Relaxed structures from a DFT study of an O vacancy near the interface of SiO2 on the polar faces of 4H-SiC (model 3)

They can include metastable forms and reference structures, such as a clean host or a free molecule. Learned potentials proposed many of the starting structures, and made any amorphous part.

A periodic cell (C182H16O123Si238), relaxed in HSE06:
559
Lattice="10.6704 11.089 0 -11.524 11.089 0 -0.2774 0.1456 26.3739" pbc="T T T"
C 3.252 7.501 0.544
C 4.115 4.507 0.574
C 3.684 15.578 0.619
C 2.843 18.566 0.59
C 1.95 2.185 0.745
C -0.976 3.015 0.737
C 1.141 5.222 0.743
C -5.596 9.639 0.689
C 5.493 9.653 0.666
C -3.501 11.876 0.684
C 7.6 11.879 0.672
C -6.501 12.616 0.701
C 4.594 12.617 0.713
C -1.401 14.102 0.742
C -4.39 14.857 0.676
C 6.698 14.851 0.695
C 0.032 0.054 0.751
C -1.81 5.97 0.8
C -4.794 6.706 0.776
C 6.303 6.716 0.752
C 0.321 8.175 0.799
C -2.593 8.982 0.823
C 8.504 8.976 0.821
C -8.689 10.412 0.837
C 2.4 10.417 0.838
C -0.398 11.146 0.762
C 1.522 13.274 0.762
C 0.719 16.309 0.756
C -2.235 17.057 0.803
C -0.099 19.262 0.798
Si 2.856 5.753 1.239
Si -7.817 13.849 1.223
Si 0.719 3.5 1.341
Si -2.257 4.244 1.331
Si -6.094 7.936 1.313
Si 4.992 7.946 1.275
Si -6.915 10.885 1.286
Si 4.176 10.888 1.287
Si -1.761 12.354 1.286
Si 9.338 12.354 1.28
Si -4.794 13.12 1.312
Si 6.303 13.114 1.32
Si 3.279 13.839 1.253
Si -2.68 15.333 1.331
Si -5.683 16.075 1.291
Si 5.411 16.068 1.317
Si 2.431 16.826 1.274
Si -0.114 6.458 1.374
Si -3.077 7.206 1.357
Si 2.019 8.662 1.369
Si -0.877 9.448 1.417
Si -3.93 10.182 1.378
Si 7.165 10.183 1.36
Si 0.292 14.587 1.351
Si -0.539 17.546 1.377
Si -3.505 18.294 1.354
Si 1.598 19.746 1.374
Si -1.302 20.535 1.411
Si -9.903 11.635 1.623
Si 1.189 11.636 1.633
C 0.741 3.5 3.231
C -2.249 4.238 3.223
C 2.879 5.736 3.16
C -3.087 7.217 3.239
C -6.095 7.94 3.206
C 4.998 7.944 3.182
C -3.937 10.162 3.247
C 7.158 10.163 3.235
C -6.934 10.889 3.199
C 4.161 10.889 3.2
C -1.801 12.365 3.207
C 9.297 12.366 3.203
C -4.803 13.113 3.2
C 6.295 13.109 3.206
C 3.289 13.85 3.175
C -7.807 13.856 3.155
C 0.314 14.588 3.24
C -2.676 15.326 3.221
C -5.673 16.072 3.184
C 5.425 16.068 3.204
C 2.452 16.819 3.184
C -3.516 18.305 3.235
C -0.104 6.46 3.255
C 2.033 8.667 3.257
C -0.927 9.427 3.291
C -0.53 17.55 3.258
C 1.609 19.755 3.261
C -1.352 20.516 3.286
C -9.915 11.634 3.413
C 1.181 11.633 3.421
Si 2.454 4.007 3.819
Si -3.527 5.475 3.843
Si 4.576 6.219 3.818
Si 6.712 8.433 3.841
Si -5.229 11.389 3.848
Si 5.868 11.386 3.848
Si -3.091 13.599 3.839
Si 8.007 13.598 3.84
Si -6.094 14.348 3.812
Si 5.004 14.344 3.825
Si 2.026 15.091 3.834
Si -3.956 16.564 3.835
Si 4.15 17.304 3.838
Si 0.306 1.795 3.906
Si -0.538 4.737 3.863
Si 1.606 6.945 3.865
Si -1.377 7.697 3.884
Si -4.381 8.432 3.853
Si -7.36 9.171 3.863
Si 3.736 9.169 3.856
Si 0.763 9.885 3.948
Si -2.224 10.653 3.878
Si 8.872 10.653 3.871
Si -8.184 12.142 3.881
Si 2.912 12.137 3.891
Si -0.122 12.883 3.912
Si -0.965 15.826 3.865
Si 1.179 18.034 3.873
Si -1.805 18.787 3.88
Si 0.336 20.976 3.945
C 2.459 4.004 5.725
C -3.523 5.476 5.737
C 4.582 6.219 5.719
C -4.38 8.428 5.745
C 6.715 8.429 5.736
C -5.227 11.384 5.739
C 5.87 11.383 5.74
C -3.091 13.601 5.735
C 8.007 13.602 5.737
C -6.086 14.347 5.713
C 5.012 14.345 5.723
C 2.032 15.09 5.736
C -3.952 16.565 5.73
C 4.156 17.306 5.732
C 0.317 1.79 5.785
C -0.528 4.741 5.755
C 1.609 6.952 5.759
C -1.381 7.696 5.772
C -7.361 9.175 5.756
C 3.736 9.174 5.752
C 0.758 9.901 5.82
C -2.232 10.647 5.767
C 8.864 10.648 5.762
C -8.197 12.138 5.767
C 2.899 12.134 5.775
C -0.11 12.877 5.789
C -0.955 15.83 5.756
C 1.182 18.041 5.764
C -1.808 18.786 5.768
C 0.331 20.991 5.817
Si -4.805 13.113 6.345
Si 6.294 13.111 6.35
Si -5.663 16.075 6.342
Si 0.756 3.516 6.382
Si -2.236 4.244 6.358
Si 2.885 5.723 6.37
Si -0.097 6.466 6.388
Si -3.092 7.2 6.369
Si -6.087 7.937 6.371
Si 5.01 7.937 6.366
Si 2.039 8.669 6.409
Si -0.956 9.415 6.414
Si -3.944 10.149 6.37
Si 7.152 10.148 6.367
Si -6.929 10.896 6.38
Si 4.169 10.893 6.382
Si -9.915 11.644 6.401
Si 1.182 11.642 6.406
Si -1.814 12.374 6.383
Si 9.284 12.374 6.382
Si -7.786 13.866 6.363
Si 3.312 13.863 6.371
Si 0.328 14.604 6.386
Si -2.664 15.333 6.354
Si 5.436 16.072 6.351
Si 2.458 16.81 6.377
Si -0.525 17.555 6.387
Si -3.521 18.29 6.362
Si 1.612 19.76 6.409
Si -1.384 20.505 6.409
C -2.225 4.249 8.238
C -4.805 13.108 8.226
C 6.294 13.108 8.232
C -7.792 13.863 8.245
C -2.653 15.338 8.233
C -5.664 16.075 8.229
C 5.435 16.074 8.236
C -3.511 18.293 8.244
C 0.762 3.516 8.272
C 2.882 5.726 8.261
C -0.089 6.476 8.278
C -3.083 7.202 8.251
C -6.088 7.933 8.258
C 5.008 7.934 8.255
C 2.035 8.675 8.298
C -0.952 9.419 8.303
C -3.942 10.14 8.255
C 7.156 10.14 8.254
C -6.936 10.892 8.26
C 4.162 10.891 8.263
C -9.919 11.645 8.295
C 1.178 11.643 8.299
C -1.809 12.369 8.257
C 9.29 12.37 8.257
C 3.306 13.861 8.251
C 0.335 14.603 8.273
C 2.456 16.813 8.265
C -0.517 17.565 8.275
C 1.608 19.765 8.297
C -1.379 20.51 8.299
Si -3.94 3.753 8.834
Si -4.369 14.843 8.826
Si 2.041 2.285 8.916
Si -0.949 3.004 8.873
Si 4.151 4.491 8.883
Si 1.181 5.241 8.912
Si -1.795 5.98 8.882
Si -4.789 6.712 8.865
Si 6.307 6.713 8.86
Si 3.306 7.439 8.92
Si 0.33 8.196 8.947
Si -2.654 8.915 8.918
Si -5.653 9.658 8.88
Si 5.445 9.657 8.881
Si -8.64 10.403 8.914
Si 2.458 10.401 8.918
Si -0.535 11.147 8.929
Si 10.563 11.148 8.928
Si -3.517 11.871 8.857
Si 7.582 11.871 8.859
Si -6.522 12.627 8.865
Si 4.577 12.625 8.87
Si 1.614 13.372 8.918
Si -1.378 14.092 8.87
Si 3.725 15.577 8.887
Si 0.753 16.329 8.91
Si -2.225 17.069 8.874
Si 2.879 18.527 8.92
Si -0.098 19.286 8.942
Si -3.081 20.005 8.915
C -3.932 3.756 10.696
C -4.778 6.715 10.74
C -3.521 11.858 10.726
C 7.578 11.859 10.729
C -6.531 12.625 10.747
C -1.375 14.081 10.746
C -4.362 14.844 10.687
C -5.206 17.806 10.735
C -0.113 0.067 10.837
C -0.946 2.994 10.751
C 4.143 4.492 10.775
C 1.178 5.246 10.813
C -1.774 5.986 10.767
C 3.299 7.435 10.831
C -2.642 8.905 10.828
C -5.655 9.65 10.763
C 5.444 9.652 10.765
C -8.642 10.409 10.807
C 2.456 10.407 10.812
C -0.541 11.155 10.838
C 4.568 12.624 10.753
C -9.479 13.381 10.824
C 1.619 13.379 10.825
C 3.718 15.577 10.779
C 0.75 16.332 10.807
C -2.205 17.074 10.756
C 2.872 18.522 10.827
C -3.068 19.995 10.827
C 0.339 8.211 10.867
C -0.09 19.301 10.86
Si -2.212 4.249 11.309
Si -5.222 4.986 11.298
Si -4.803 13.111 11.269
Si 6.297 13.111 11.276
Si -2.643 15.337 11.296
Si -5.649 16.076 11.29
Si 0.739 3.521 11.411
Si -3.073 7.159 11.431
Si -6.074 7.919 11.383
Si 5.025 7.921 11.383
Si -3.944 10.139 11.378
Si 7.156 10.14 11.38
Si -6.925 10.894 11.384
Si 4.173 10.894 11.39
Si -9.918 11.653 11.434
Si 1.18 11.65 11.435
Si -1.858 12.383 11.419
Si 9.241 12.384 11.423
Si 0.312 14.607 11.404
Si -3.5 18.248 11.426
Si 2.872 5.707 11.477
Si -0.081 6.482 11.472
Si -9.047 8.7 11.486
Si 2.051 8.698 11.496
Si -0.949 9.439 11.509
Si -7.762 13.871 11.462
Si 3.335 13.867 11.469
Si 2.445 16.792 11.47
Si -0.513 17.57 11.455
Si -1.374 20.529 11.508
C -2.182 4.263 13.132
C -5.239 4.991 13.111
C -4.807 13.089 13.077
C 6.292 13.091 13.084
C -2.613 15.349 13.116
C -5.664 16.081 13.102
C 0.711 3.531 13.292
C -6.068 7.884 13.254
C 5.032 7.888 13.255
C -3.956 10.113 13.251
C 7.144 10.115 13.254
C -6.903 10.889 13.268
C 4.196 10.89 13.275
C -9.917 11.688 13.317
C 1.179 11.685 13.317
C -1.914 12.396 13.344
C 9.186 12.398 13.349
C 0.283 14.615 13.283
C -3.494 18.199 13.349
C 2.869 5.688 13.441
C -0.051 6.499 13.4
C -3.067 7.11 13.354
C -9.013 8.73 13.42
C 2.085 8.732 13.436
C -7.724 13.878 13.439
C 2.439 16.77 13.428
C -0.486 17.584 13.373
C -0.944 9.466 13.463
C 3.37 13.871 13.453
C -1.366 20.556 13.467
Si 0.24 1.808 13.838
Si -2.813 2.663 13.849
Si 4.642 6.144 13.849
Si -4.355 8.354 13.829
Si 6.746 8.356 13.829
Si -5.195 11.428 13.762
Si 5.904 11.429 13.768
Si -0.189 12.893 13.831
Si -3.241 13.751 13.84
Si -0.58 4.774 13.902
Si -3.56 5.269 13.868
Si -8.16 12.12 13.909
Si 2.932 12.111 13.925
Si -5.871 14.397 13.868
Si 5.225 14.395 13.877
Si -1.01 15.858 13.876
Si -3.985 16.358 13.859
Si 4.208 17.23 13.853
Si 2.395 3.922 14.032
Si -1.383 7.693 14.009
Si -7.238 9.166 13.952
Si 3.864 9.169 13.96
Si -2.319 10.665 13.983
Si 8.782 10.668 13.988
Si 1.963 15.008 14.032
Si 1.226 18.093 14.025
Si -1.808 18.779 14.001
Si 1.665 7.013 14.069
Si -10.288 10.002 14.058
Si 0.799 10.002 14.059
C -3.934 3.736 15.09
C -4.358 14.825 15.08
O -5.059 11.652 15.377
O 6.04 11.654 15.383
O -0.34 12.969 15.441
O 0.089 1.891 15.45
O -0.887 4.854 15.538
O -6.239 5.932 15.463
O 4.888 5.939 15.453
H -1.411 7.675 15.491
O -4.387 8.248 15.453
O 6.721 8.251 15.453
O -8.098 11.935 15.53
O 2.977 11.899 15.548
O -1.319 15.932 15.505
H -1.828 18.749 15.482
O -6.861 9.141 15.582
O 4.248 9.147 15.588
O -2.633 10.669 15.616
O 8.468 10.68 15.622
O 2.064 3.638 15.661
O 1.823 7.236 15.711
O -10.081 10.254 15.702
O 0.969 10.255 15.704
O 1.621 14.731 15.662
O 1.349 18.296 15.661
H -3.931 3.728 16.174
H -4.354 14.82 16.165
Si -3.977 11.092 16.438
Si 7.124 11.099 16.446
Si 1.026 2.661 16.51
Si -5.541 8.737 16.475
Si 5.568 8.738 16.477
Si 0.582 13.749 16.505
Si -9.123 11.263 16.583
Si 1.927 11.25 16.597
Si 4.744 6.034 17.047
Si -0.549 4.914 17.12
Si -1.009 15.986 17.088
Si 4.287 17.127 17.058
Si 1.443 17.853 17.214
Si 1.921 6.767 17.27
O -4.792 9.942 17.258
O 6.315 9.942 17.262
O -9.816 12.542 17.321
O 1.267 12.551 17.326
O 0.045 3.46 17.514
O 3.214 5.836 17.462
O 0.618 5.916 17.492
O -5.875 7.523 17.487
O 5.228 7.523 17.486
O -3.586 12.261 17.461
O 7.502 12.266 17.476
O -0.425 14.533 17.496
O 0.166 16.973 17.483
O 2.752 16.966 17.472
O -8.376 10.536 17.803
O 2.602 10.483 17.833
O -5.967 15.942 17.765
O 5.074 15.936 17.79
O -2.187 16.593 18.023
O -1.694 5.516 18.102
O 1.412 18.942 18.407
O 1.946 7.758 18.56
Si -3.895 12.739 18.949
Si 7.185 12.739 18.965
O -4.457 14.25 18.975
O 6.624 14.251 18.984
Si -5.767 15.173 19.166
Si 5.328 15.191 19.198
Si -8.497 10.53 19.416
Si 2.635 10.491 19.449
Si -1.867 17.356 19.445
O -0.991 18.736 19.433
Si -1.38 6.218 19.559
O -7.028 14.245 19.573
O -0.371 7.499 19.727
O -4.973 11.766 19.679
O 6.109 11.762 19.692
O 4.078 14.273 19.664
Si 0.511 19.303 19.716
O 3.972 9.639 19.816
O -9.912 9.822 19.84
O -2.509 12.689 19.783
O 8.568 12.678 19.805
O -7.241 9.618 19.906
Si 1.151 8.065 19.976
O -8.447 12.029 20.046
O 2.682 12.006 20.047
O -3.31 17.745 20.032
O -2.827 6.724 20.054
O 1.332 9.7 20.058
O -5.031 5.239 20.3
O -5.517 16.28 20.311
O -1.066 16.259 20.344
O -0.709 5.028 20.444
O 5.932 7.836 20.525
O -5.164 7.888 20.501
Si -7.666 13.282 20.72
Si -4.261 6.576 20.777
Si 3.443 13.253 20.764
Si -4.719 17.597 20.792
Si -6.288 8.936 21.023
Si 4.815 8.909 20.986
O 0.975 18.699 21.157
Si -5.239 11.703 21.287
Si 5.85 11.651 21.299
Si 8.62 12.694 21.412
Si -2.469 12.799 21.388
O -6.495 12.648 21.645
O -5.507 10.173 21.74
O 4.609 12.603 21.681
O -8.586 14.194 21.678
O 5.585 10.122 21.75
O 2.507 14.114 21.755
O -2.104 14.3 21.813
Si -1.141 15.591 21.81
O -1.706 3.076 21.93
Si -0.765 4.371 21.913
O 3.772 8.107 21.912
O 2.561 5.739 21.973
O -7.242 8.107 22.021
O 9.69 11.644 21.995
O -1.405 11.777 22.028
O 7.175 12.245 21.999
O -3.924 12.354 21.971
Si 2.346 7.353 22.115
O 2.394 16.766 22.087
Si 2.082 18.347 22.284
O -3.956 6.388 22.358
O 0.287 15.217 22.431
O -4.404 17.378 22.368
O 0.673 4.008 22.517
Si 2.267 4.262 22.578
Si 1.887 15.325 22.619
O -1.836 16.68 22.764
O -1.466 5.451 22.867
O 8.799 9.546 23.283
O -2.373 9.68 23.286
Si -3.247 17.021 23.428
Si -2.843 6.002 23.451
Si 9.511 10.991 23.454
Si -1.615 11.099 23.47
O 1.992 7.68 23.732
O 1.631 18.664 23.845
O 2.768 4.217 24.13
O -11.217 11.022 24.125
O -0.147 11.054 24.137
O 2.28 15.262 24.204
O -2.368 7.305 24.261
O -2.945 18.298 24.348
Si -3.019 8.744 24.436
Si -3.473 19.791 24.441
O 6.443 8.672 24.516
O 8.583 11.838 24.458
O -2.516 11.973 24.48
O -3.645 15.867 24.46
O -3.426 5.01 24.555
O -4.618 8.576 24.563
O 3.948 9.151 24.644
O 4.829 15.134 24.644
O -6.189 15.352 24.593
O 4.024 6.45 24.708
O -7.109 9.072 24.692
O -5.113 11.049 24.674
O 5.92 11.159 24.684
O -4.521 13.47 24.694
O 6.824 13.563 24.671
O 3.667 17.456 24.774
Si 3.122 7.78 24.962
Si 3.93 4.871 25.073
Si -7.908 7.699 25.053
Si 3.485 15.876 25.122
Si -5.694 9.635 25.214
Si 5.363 9.712 25.181
Si -3.957 12.071 25.209
Si 7.168 12.091 25.191
Si -4.752 14.96 25.195
Si 6.324 14.969 25.221
Si -10.703 11.486 25.573
Si 0.386 11.493 25.585
O 1.356 1.97 25.72
O 0.933 13.059 25.737
O -2.546 9.424 25.815
O 8.554 9.378 25.81
O -9.352 10.56 25.804
O 1.731 10.557 25.804
H -1.222 3.184 26.014
H 0.796 5.359 26.02
H 6.052 6.864 26.031
H -6.762 12.739 25.978
H 4.322 12.749 25.989
H -1.643 14.272 26.019
H 0.388 16.446 26.033
H -2.056 6.134 26.086
H -5.051 6.848 26.057
H 0.036 8.333 26.076
H -2.481 17.219 26.089
H -0.379 19.418 26.076
